a shorted capacitor of polar (Pca21) Hf0.5Zr0.5O2 (001) between Mo(110) electrodes, 8 cation planes thick, ordered alloy, bcc Mo strained to fit the film, abrupt single-domain model, polarization counted from cubic fluorite, with Ti in place of all the outermost cations at its top interface, polarized toward the top interface, at the interface that the polarization points away from | r²SCAN+rVV10 (remark: not checked against measurements) | areal density of Hf(film)–Mo(electrode) contacts 12.6 per nm² | length of the shortest contact between hafnium in the film and molybdenum in the electrode 2.96 Å | average Hf(film)–Mo(electrode) contact distance 3.43 Å